DFT results

Crystal	Symmetry	System	Method	Remark	E_f [eV/atom]
Cs₂BiSbTe₄	Pm	2 + 2 superlattice	GGA-PBEsol	-	-0.56
CdHgAs₂P₂	C2	1 + 1 superlattice	PET-OMAD-S (machine-learned potential)	-	0.01
Ca2Rh2SiGeN2	P21/m	2 + 2 superlattice	DFT-LDA	-	-1.04
A15 Mo₃Al	Pm3̄n	-	HSE	doubtful: it includes the strain energy of another functional's geometry	-0.24